DFT results

| crystal | symmetry | case | method | remark | result |
|---|---|---|---|---|---|
| hydroxylated wurtzite ZnO(0001) with a bridging OH density of 5.6 × 10¹⁴ cm⁻² | - | surface Zn atom (bonded to 4 O; 1.3 Å below the adsorbate-free surface's top heavy atom) beside the adsorbed product of the step OH* + CF3COOH → O2CCF3* + H2O, 0.92 nm⁻² coverage | r²SCAN on r²SCAN+rVV10 geometries | the slab has an unscreened polarization field; the product may have lower forms | net Bader charge of the zinc atom in the ground state 1.29 e; Bader charge of Zn with the core hole (hole charge included) 1.86 e |
| InGaZnO4 | P2/m | F on O's site next to N on O's site, Ga and Zn ordered in rows, charge 0, on the O site with 2 Ga at 1.88 to 2.15 Å and 2 Zn at 1.97 Å and the O site with 2 Ga at 1.89 to 1.90 Å and 2 Zn at 1.99 to 2.34 Å | r²SCAN | - | Bader charge on a single Zn atom at 1.6 Å from the defect centre 1.30 e; Bader charge on a single Ga atom at 1.8 Å from the defect centre 1.81 e; Bader charge on a single O atom at 2.5 Å from the defect centre -1.30 e; Bader charge on a single O atom at 2.7 Å from the defect centre -1.30 e; Bader charge on a single Ga atom at 2.7 Å from the defect centre 1.96 e; Bader charge on a single O atom at 2.8 Å from the defect centre -1.31 e |